tetragonal BaTiO3 in P4mm, Y on Ba's site, with the pure elements as reservoirs by rev-vdW-DF2 with HSE06 band edges (remark: the perfect host is probably unstable at 0 K; not checked against measurements) => energy of defect formation with the Fermi level at the gap centre -1.65 eV, favored charge state for the Fermi level at the gap center 1 e
beta-Ga₂O₃ in C2/m, No. 12, Ta_Ga, Wyckoff position 4i, 6-fold coordinated by O at 2.00 Å on average, Δμ_i = 0 for all elements (elemental references) by HSE06 hybrid DFT (remark: a lower state may be missing; a hybrid suits this metal reservoir poorly; not checked against measurements) => energy of defect formation with the Fermi level at the gap centre -3.78 eV, favored charge state for the Fermi level at the gap center 2 e, E_form at the VBM (q = +2) -8.01 eV, E_form at the VBM (q = +1) -4.18 eV